| formula | space group | case | functional | remark | result |
|---|---|---|---|---|---|
| diamond cubic Si | Fd-3m | C on Si's site next to interstitial Cl, net spin 1 μB at charge 0 and 0 μB at charge -1, in a metastable form at charge 0 | DD-r2SCAN | it has rearranged away from the named sites | transition level ε(−/0) measured from the VBM 1.01 eV; transition level ε(−/0) measured down from the CBM 0.14 eV |
| monoclinic ZrO2 | P21/c | Ba on Zr's site | DD-RSH-CAM | - | transition level ε(0/2+) measured from the VBM 1.87 eV; transition level ε(0/2+) measured down from the CBM 4.45 eV |